[r2SCAN+rVV10] one N2 molecule on free-standing monolayer h-BN with a ten-atom hole (two fused rings) whose 8 rim atoms each carry one H, the relaxed defect's two sides differ, and one is called the upper, in its physisorption well on the upper side: height of its centre of mass above the sheet's mid-plane = 2.29 Å, lateral center-of-mass offset from the defect center = 0.56 Å, acute angle between the molecule's axis and the sheet's normal = 13 degrees, Bader charge q of the molecule = -0.01 e, minimum distance between N of the molecule and H of the sheet = 2.70 Å, shortest distance from the molecule's N to the sheet's N = 3.31 Å
[r2SCAN+rVV10] one HF molecule on free-standing monolayer 1H-MoS2 with one S vacancy in the upper face, in its physisorption well on the upper side: height of its centre of mass above the sheet's mid-plane = 3.33 Å, lateral center-of-mass offset from the defect center = 0.03 Å, angle between the line from the molecule's F to its H and the normal that points away from the sheet = 178 degrees, Bader charge q of the molecule = -0.09 e, minimum distance between H of the molecule and Mo of the sheet = 3.01 Å, F-H bond length in the molecule = 0.944 Å